Calculated properties

Task: estimate the N12 result for Hf4Ni4BiSb3 (Fmm2, no. 42) (remark: doubtful: it includes the strain energy of another functional's geometry).
Answer: mixing enthalpy with respect to Pmma HfNiBi and Pmma HfNiSb -2.030 meV per atom

Q: What does N12 give for Hf2Ni2BiSb (C2/m, no. 12) (remark: doubtful: it includes the strain energy of another functional's geometry)?
A: The mixing enthalpy with respect to Pmma HfNiBi and Pmma HfNiSb is -2.485 meV per atom.